r2SCAN run on antipolar orthorhombic (Pbca) Hf0.5Zr0.5O2 with Sr on 3.12% of the cation sites and Ta on 6.25% of the cation sites, stress-free, one quasi-random Zr15Hf14Ta2SrO64 cell (remark: not checked against measurements) finished: total energy relative to the ferroelectric orthorhombic phase (Pca21) = -13.8 meV per formula unit
HSE06//r²SCAN+rVV10 run on GaN(10-10) with each uppermost Ga singly capped by F and each uppermost N by H, at 6.1 adsorbed HF per nm², reaction HF(g) → HF(surface, split or whole), surface area of 0.99 nm² per cell (remark: not checked against measurements; a rebuilt layer, which a real surface needn't reach) finished: mean ΔE_rxn from zero up to this coverage = -0.62 eV, average reaction energy from 4.1 per nm² to this coverage = -0.83 eV
HSE06 on r²SCAN geometries run on amorphous In-Zn oxide (In:Zn = 1:3), Zn atom (bonded to 4 O; 2.85 Å from the defect) at an O vacancy with one H 2.2 Å away (charge -1; as H on metal; the missing O was bonded to 1 In and 3 Zn; the metals nearest to the vacant site are Zn at 1.6 Å, In at 1.9 Å, Zn at 2.1 Å, Zn at 2.2 Å and Zn at 3.2 Å) (remark: such values missed their lab check; a learned potential made the glass; the structure isn't a minimum in HSE06; it may ionize in a larger cell; metals trap two of the electrons, and in HSE06 such forms are almost never as stable as charge +1) finished: ⁶⁷Zn quadrupole coupling C_Q (eQV_zz/h) = 29.6 MHz
HSE06 on r²SCAN+rVV10 geometries run on Y-substituted polar orthorhombic HfO2 with Y on 12.5% of cation sites and 3.12% of the O sites vacant to compensate it, (111)-oriented film at +2% epitaxial strain, biaxial, one Hf28Y4O62 special quasirandom structure, uniform switching through the Pbcm phase, oxygen ions passing through the cation planes finished: calculated energy band gap (at the transition state) = 4.9 eV
BEEF-vdW on rev-vdW-DF2 geometries run on clean Mo(110), ordered monolayer of the phosphonic acid C11H25O3P (R-PO(OH)2 → RPO3H* + ½ H2, R = undecyl), surface density 3.58 molecules per nm², 1 in each cell (remark: this kind of calculation missed its lab check; such changes were mostly too negative) finished: ΔΦ = -1.53 eV
r²SCAN with HSE06 band edges run on InAlP2 (P-4m2, tetragonal), substitutional bismuth on the indium site (remark: spin-orbit coupling matters here, and is left out) finished: ε(2+/+) − E_v = 0.38 eV, E_c − ε(2+/+) = 1.89 eV, ε(+/0) − E_v = 0.95 eV, donor ionization energy (+/0) = 1.31 eV
r2SCAN run on TaC (Fm-3m, cubic), freestanding 0.45 nm (100) film, 2-atomic-layer film with current flowing along [011] at 300 K (remark: not checked against measurements) finished: ballistic conductance per unit width G/W = 6.15 G₀/nm, area-normalized ballistic conductance = 1.07 ×10¹⁵ S/m², specific ballistic conductance (G/A) divided by its bulk value = 0.994, electrical conductivity normalized to the bulk value for the same constant relaxation time = 0.811
r²SCAN on r²SCAN+rVV10 geometries run on (101) surface of α-cristobalite SiO2 with a single-silanol density of 4.9 nm⁻², Mn atom (in HMnS; bonded to S, and to 2 O of the surface) of the adsorbed product of the step O-Mn(EtCp)* + H2S → O-Mn(SH)* + EtCpH (earlier: Mn(EtCp)2 binds at O-H and loses EtCp as EtCpH), areal coverage of 0.61 per square nanometer (remark: the product may have lower forms; less sure, as electrons probably drifted into a level that the hole pulls down) finished: Bader charge on Mn in the core-hole state, including the charge of the hole = 1.54 e, spin moment on the manganese atom in the core-hole final state = 3.73 μ_B, number of electrons gained by the adsorbate on core-hole formation from Bader analysis, which overestimates the charge transfer = 0.42
HSE06-D3(BJ)//r²SCAN+rVV10 run on (2×1)-reconstructed Si0.5Ge0.5(100) surface with each dimer atom terminated by one hydrogen atom, etch step H2O2(g) → H2O (near the surface, with no covalent bond to it) + O (on the site's neighbour Ge and a further Ge), with the surface's Ge-Ge parted (the first reaction of H2O2 near the Si-Ge back bond of (*Ge)(*GeH)(*Si)SiH), near the site: one Ge that starts bonded to Si at 2.40, Ge at 2.43, Ge at 2.45 and Ge at 2.45 Å, 1.22 nm² cell (remark: not checked against measurements; one random arrangement of the alloy) finished: pre-reaction adsorption energy (negative = favorable) = -0.28 eV
r2SCAN run on Ti2AlC (P6_3/mmc, hexagonal), MAX phase, shear on the (0001) plane in the [1-100] direction, all other stress components relaxed finished: energy increase ΔE relative to the unsheared crystal at 1.4% shear strain = 1.0 meV/atom, energy increase ΔE relative to the unsheared crystal at 3.5% shear strain = 6.3 meV/atom, energy increase ΔE relative to the unsheared crystal at 7% shear strain = 24.2 meV/atom, energy increase ΔE relative to the unsheared crystal at 8.8% shear strain = 36.8 meV/atom, energy increase ΔE relative to the unsheared crystal at 10.5% shear strain = 51.0 meV/atom, energy increase ΔE relative to the unsheared crystal at 11.5% shear strain = 59.6 meV/atom
HSE06 on r²SCAN geometries run on a-In–Ga–Zn–O with cation ratio In:Ga:Zn = 1:3:2, O atom (bonded to 2 Ga and 2 Zn; 3.16 Å from the defect) at an O vacancy holding one H (charge +1; as H on metal; the missing O was bonded to 1 Ga and 3 Zn; nearest metals Zn at 1.9 Å, Zn at 1.9 Å, Ga at 2.4 Å, Zn at 3.0 Å and Ga at 3.4 Å) (remark: such values missed their lab check; a learned potential made the glass) finished: electric quadrupole coupling constant C_Q of the O-17 nucleus = -2.74 MHz
transition-state theory on HSE06-D3(BJ)//r²SCAN+rVV10 run on otherwise clean GaP(001)-2×4 with mixed dimers, reaction AsH2C(CH3)3(g) + CH3* → AsHC(CH3)3* + CH4(g) (exchange with a surface group; the molecule's H atom bonds to the surface group's C atom, and the rest of the molecule stays on the surface) at a surface Ga atom, a neighbouring P bears H, 2.36 nm² cell (remark: not checked against measurements; the barrier may be largely the molecule's release from another site) finished: log10(k/s⁻¹) from the adsorbed state at 400 °C = -1.9, log10(k/s⁻¹) from the adsorbed state at 550 °C = 0.7, log10(k/s⁻¹) from the adsorbed state at 700 °C = 2.5
rev-vdW-DF2 run on substitutional Sc impurity at a lattice site 1.9 Å beneath the (100) surface of Pd finished: height h of Sc above the top atoms of the bare surface = -1.84 Å, Sc displacement from the ideal lattice site = 0.09 Å, shortest Sc–Pd distance = 2.73 Å, Sc Bader charge = 1.54 e, maximum host-atom displacement = 0.05 Å
HSE06 on r²SCAN geometries run on bulk BAs (F-43m) in which Se substitutes for 3.12% of the As (N_Se = 1.1×10²¹ cm⁻³), neutral dopants in a periodic supercell, undoped r2SCAN lattice parameters, without SOC (remark: this method missed its lab check) finished: ε_F − ε_v = 2.072 eV, electron conductivity effective mass = 0.382 m_0, Drude plasma frequency = 2.03 eV
PBEsol (partly with r²SCAN force constants) + T-matrix and Boltzmann transport run on zinc-blende GaAs, cobalt interstitial, q = +1, S = 2/2, without phonon–carrier scattering, n_def = 1×10²⁰ cm⁻³ (remark: the same calculation in r2SCAN missed its lab check on dopants that give free carriers; the defect's scattering is probably a little low; leaves out scattering by the defect's spin or reorientation) finished: lattice thermal conductivity κ_L at 300 K with the defect modeled as a massless force-constant perturbation = 26.9 W/m-K
DD-r²SCAN run on InGaZnO4 (P2/m), W on In's site next to a vacancy of Ga, with its cations ordered, on the In site with 6 O neighbours at a mean 2.19 Å, net spin 1 μB at charge +1 and 0 μB at charge 0, in a metastable form at charge +1 (remark: the same atoms are lower as another defect) finished: ΔQ (+1/0) = 4.34 amu^½ Å, max. atomic displacement, +1/0 = 0.22 Å
r2SCAN run on zinc-blende ZnTe, substitutional tin on the zinc site, uncharged defect, tin relaxed away from the ideal site, effectively an interstitial with an adjacent vacancy finished: length of each of the 3 shortest Sn–Te contacts, counting neighbors of Sn and of its unrelaxed position = 2.91 Å, Sn–Te stretching force constant for the 3 nearest Te atoms among the neighbors of Sn and of its initial site = 4.2 eV/Å², length of each of the 3 shortest Sn–Zn contacts, counting neighbors of Sn and of its unrelaxed position = 3.21 Å, Sn–Zn stretching force constant for the 3 nearest Zn atoms among the neighbors of Sn and of its initial site = 1.0 eV/Å², Sn–Te distance (4th nearest Te among the neighbors of Sn and of its original site) = 4.16 Å, longitudinal spring constant between tin and its 4th nearest tellurium atom among the neighbors of its relaxed and initial positions = -0.1 eV/Å²
BEEF-vdW on rev-vdW-DF2 geometries run on bare m-ZrO2(001) surface, ordered monolayer of the carboxylic acid C13H26O2 (R-COOH → RCOO* + H*, R = dodecyl, H* on a surface anion) (remark: this kind of calculation missed its lab check; at one density or more, includes a rearrangement of the surface) finished: surface coverage giving the lowest energy per molecule, out of 2.48 and 3.73 = 2.48 molecules/nm²
r²SCAN+rVV10 run on germanium (100)-(2×1) with a single bromine on each dimer atom, etch step (*Ge)2(*GeBr)GeBr + Br(g) → Ge-Br-Ge, with the radical bridging the two atoms whose bond has parted (Br• breaking the Ge-Ge dimer bond), surface area of 1.28 nm² per cell (remark: not checked against measurements; its electronic state is in doubt; without the halogen atom's spin-orbit coupling) finished: pre-reaction adsorption energy, negative for a bound state = -0.40 eV
r2SCAN run on ZrO2, tetragonal, S.G. P42/nmc, cation sites 6.25% Ge and 6.25% Ti, zero stress, one Zr28Ge2Ti2O64 special quasirandom structure (SQS) (remark: not checked against measurements; the tetragonal cell is distorted, and is tetragonal only on average) finished: ⟨ε_∞⟩ = 5.08
r2SCAN run on amorphous In-Ga-Zn oxide (In:Ga:Zn = 3:1:1), O atom (bonded to 3 In and 1 Zn; 2.95 Å from the defect) at interstitial H (charge -1; as a hydroxyl; nearest metals Zn at 2.5 Å, Ga at 2.7 Å, In at 2.7 Å, Zn at 2.7 Å and In at 2.9 Å) (remark: such values missed their lab check; a learned potential made the glass; it may ionize in a larger cell; metals trap two of the electrons, and in HSE06 such forms are almost never as stable as charge +1) finished: electric quadrupole coupling constant C_Q of the O-17 nucleus = -2.19 MHz, EFG asymmetry parameter η = 0.34
LAK on r²SCAN geometries run on amorphous gallium-zinc oxide (5:1 Ga:Zn), O atom (neighbours Ga at 1.93 Å (which has 5 O), Ga at 1.94 Å (4 O), Ga at 1.97 Å (3 O), Zn at 2.25 Å (6 O); 2.79 Å from the defect) at an O vacancy holding one H (charge -1; as H on metal; the missing O was bonded to 3 Ga; nearest metals Ga at 1.6 Å, Ga at 1.7 Å, Ga at 2.1 Å, Ga at 3.2 Å and Ga at 3.6 Å) (remark: such values missed their lab check; a learned potential made the glass; metals trap two of the electrons) finished: electric quadrupole coupling constant C_Q of the O-17 nucleus = 2.02 MHz, EFG asymmetry parameter η = 0.67
r²SCAN+rVV10 on r²SCAN geometries run on BaSnO3 (Pm-3m, cubic), cleavage fracture on (100) planes, cubic perovskite, interplanar spacing 2.07 Å at the cleavage plane, asymmetric termination with Ba+O on one face and Sn+O on the other (remark: not checked against measurements; may depend on the slab's thickness) finished: Griffith work of fracture after relaxation in a 1×1 in-plane cell (both fracture surfaces together) = 2.81 J m-2, unrelaxed work of separation (both surfaces combined) = 2.92 J m-2
HSE06 run on alpha-quartz GeO2 (P3121), Al on Ge's site next to N on O's site, charge 0, spin 1, about C1 symmetry, nucleus: O with 2 Ge at 1.73 to 1.74 Å, 2.68 Å from the atom with the most spin finished: ¹⁷O principal hyperfine coupling constant (smallest in magnitude) = -5.93 MHz, intermediate-magnitude principal value of the ¹⁷O hyperfine tensor = -7.25 MHz, ¹⁷O principal hyperfine coupling constant (largest in magnitude) = -13.6 MHz, core contribution to the ¹⁷O Fermi contact term = 1.80 MHz